DFT results

[r2SCAN+rVV10] vitreous Al2O3, reaction Al-O + NH3 → Al-NH2 + H-O of one molecule with one Al-O bond, at one 1.75 Å bond picked for a low product, with the attacked Al bonded to 4 O, and the leaving O to 2 Al at an angle of 141° to the bond, in the product (remark: a learned potential made the glass; other bonds change too; the molecule splits at another bond first; the attacked bond doesn't fully break): net Bader charge of the aluminum atom under attack = 2.48 e, QTAIM charge of the leaving O atom = -1.50 e, AIM charge on the nitrogen atom from the reactant molecule = -1.72 e, Bader effective charge of the H atom that undergoes transfer = 0.64 e
[r2SCAN+rVV10] vitreous AlN, reaction Al-N + H2 → Al-H + H-N of one molecule with one Al-N bond, at one 2.04 Å bond picked for a low transition state, with the attacked Al bonded to 4 N, and the leaving N to 4 Al at angles of 87°, 114° and 116° to the bond, with the molecule beside it, before it reacts (remark: a learned potential made the glass): net Bader charge of the aluminum atom under attack = 2.40 e, QTAIM charge of the leaving N atom = -2.36 e, QTAIM charge of the molecule's attacking H atom = -0.04 e, Bader effective charge of the H atom that undergoes transfer = -0.04 e
[r2SCAN+rVV10] amorphous Al3O3N, reaction Al-O + H2O → Al-OH + H-O of one molecule with one Al-O bond, at one 1.85 Å bond picked for a low transition state, with the attacked Al bonded to 4 O and 1 N, and the leaving O to 3 Al at angles of 132° and 139° to the bond, before the molecule comes (remark: a learned potential made the glass): net Bader charge of the aluminum atom under attack = 2.48 e, QTAIM charge of the leaving O atom = -1.66 e